Calculations on the S_{Si}–Pt_{Si} center in Si (charge +1, spin 1/2, about C1 symmetry, nucleus: Si with 3 Si at 2.34 to 2.37 Å and 1 Pt at 2.35 Å, 2.35 Å from the atom with the most spin) with r2SCAN on HSE06 geometries (remark: rough, as it's sensitive to the k-mesh; the isotropic part lacks core polarization) yield an isotropic hyperfine interaction with the ²⁹Si nucleus of -106 MHz and a ²⁹Si anisotropic hyperfine parameter b (with A∥ = a + 2b) of -20.8 MHz.
With hybrid DFT (HSE06), we obtain for the Sc_{Zr}–Cl_{O} center in monoclinic ZrO2 in P21/c (charge -1, spin 1/2, on the O site with 3 Zr at a mean 2.09 Å, about C1 symmetry, nucleus: Zr with 7 O at 2.03 to 2.30 Å, 4.0 Å from the atom with the most spin) (remark: hardly checked against measurements for such a metal; the orbital term is left out, and may be large; the isotropic part lacks core polarization) a ⁹¹Zr dipolar hyperfine term T (A∥ = a_iso + 2T) of 0.78 MHz.
With DFT (r2SCAN), we obtain for Rh at the Σ13 (431)[-111] symmetric tilt grain boundary in bcc Mo (substituting for Mo 2.3 Å from the boundary plane, one solute atom per 1.01 nm²) (remark: this method missed its lab check) a segregation energy relative to a substitutional site in bulk Mo (negative = favorable segregation) of -0.58 eV.
Calculations on a C atom (bonded to 4 Si at 1.86 to 1.90 Å; 3.2 Å from the defect's centre; 0.7 Å into the 4H-SiC from the interface at the C face (000-1) of 4H-SiC) at Si on C's site (charge 0; 0.4 Å into the 4H-SiC from the interface at the C face (000-1) of 4H-SiC) in a stack of SiO2 on polar 4H-SiC surfaces with PBEsol ΔSCF on HSE06 geometries (remark: atoms' shifts narrowly missed their lab check; one small model of the interface) yield a shift in the carbon 1s core-electron binding energy from its mean inside the pristine 4H-SiC of 0.09 eV, a C 1s core-level shift in the initial-state approximation, relative to the average for atoms inside the 4H-SiC in the absence of the defect of -0.06 eV and a C 1s final-state shift with respect to the mean line in the interior of pristine 4H-SiC of 0.15 eV.
Calculations on an Ag_{i} center in rhombohedral Bi3SbTe6 in R-3m (atomically ordered alloy) with r2SCAN+rVV10 with HSE06 band edges + a hydrogenic model with r2SCAN's band mass (remark: a lower state may be missing; spin-orbit coupling matters here, and is left out; less sure for a partly filled d or f shell; this method missed its lab check) yield a (0/+) CTL above the VBM of 0.70 eV and a (0/+) CTL below the CBM of 0.00 eV.
Calculations on RhCl(PF3)2 adsorbed on Rh(111) precovered with 5.1 O per nm² (1.57 nm² cell) with RPBE//rev-vdW-DF2 (remark: the same calculation in rev-vdW-DF2 missed its lab check on clean surfaces; it may split as it lands) yield a ΔΔE_ads vs. clean surface (positive = weaker binding) of 0.68 eV.
Calculations on a Zn atom (bonded to 5 O at 1.95 to 2.42 Å) in amorphous In-Ga-Zn oxide (In:Ga:Zn = 2:3:1) (defect-free, quenched sample 7) with DFT (r2SCAN) (remark: such values missed their lab check; a learned potential made the glass) yield a ⁶⁷Zn quadrupole coupling C_Q (eQV_zz/h) of -20.7 MHz and a ηQ of 0.32.
With PBEsol on rescaled r2SCAN geometries, we obtain for a freestanding 1.73-nm-thick (010)-oriented thin film of orthorhombic ZrSi2 in Cmcm (11-atomic-layer slab, both surfaces Si-terminated, unrelaxed spacing of 2.14 Å to the subsurface Zr layer, T = 300 K, transport along [100]) (remark: not checked against measurements) a ballistic-limit G/W (chemical potential shift Δμ = -0.2 eV) of 13.0 G₀/nm, a ballistic-limit G/W (chemical potential shift Δμ = -0.1 eV) of 12.4 G₀/nm, a ballistic-limit G/W (chemical potential shift Δμ = +0.1 eV) of 11.3 G₀/nm and a ballistic-limit G/W (chemical potential shift Δμ = +0.2 eV) of 11.4 G₀/nm.
With rev-vdW-DF2, we obtain for the reaction CHCNH2* → CHCNH* + H* on Al/Cu-terminated θ-CuAl2(101) (remark: this method missed its lab check; the surface itself rearranges) a forward activation barrier from the adsorbed reactant of 1.36 eV and an energy of the activated complex relative to the reactant in the gas phase of -1.16 eV.
With HSE06 ΔSCF on r2SCAN+rVV10 geometries, we obtain for a surface O atom (bonded to Si, and to Si of the adsorbate; 0.4 Å below the adsorbate-free surface's top heavy atom) beside the adsorbed product of the step O-SiHMe(OEt)* + H2O → O-SiHMe(OH)* + EtOH (earlier: SiHMe(OEt)2 binds at O-H and loses OEt as EtOH) on amorphous SiO2 surface with OH at an areal density of 4.1 nm⁻² (surface concentration Γ = 0.69 nm⁻²) (remark: its lab check passed, but had no case like this; one small patch, and a learned potential made the glass; the surface is metastable, as it has a lower form; the product may have lower forms) an O 1s core ionization energy (relative to the vacuum level of the surface with no adsorbate, calibrated using one experimental peak) of 537.92 eV and an O 1s core-level shift with respect to the substrate line of -0.25 eV.
With r2SCAN+rVV10, we obtain for the reaction Zn-O + H2 → Zn-H + H-O of one molecule with one Zn-O bond in InGaZnO4 glass (at one 1.99 Å bond picked for a low product, with the attacked Zn bonded to 4 O, and the leaving O to 1 Ga, 1 Zn and 1 In at angles of 100° and 116° to the bond, in the product) (remark: a learned potential made the glass; other bonds change too; reducing the cations instead may be far more favourable) a Bader charge on the attacked Zn atom of 1.20 e, a Bader charge q(O) of the leaving atom of -1.27 e, a Bader charge of the molecule-derived attacking H of -0.43 e and an atoms-in-molecules (AIM) net charge of the transferred hydrogen of 0.58 e.
Calculations on Ta diffusion along the Mo(110)/β-Si3N4(0001) coincidence interface (15:2 surface unit cells, twist angle 19.5°, in-plane strain in Si3N4 of 3.6% and 1.5%) with DFT-PBEsol (remark: the same calculation in r2SCAN missed its lab check; an idealized interface) yield a total activation energy for diffusion along [-111] of 4.00 eV, a total activation energy for diffusion along [1-12] of 4.00 eV, a change in diffusion activation energy from bulk to boundary (direction of lowest activation energy) of -0.30 eV and an effective boundary activation energy with segregation, Qgb + E_seg, minus the bulk activation energy (lowest-Q direction) of -0.64 eV.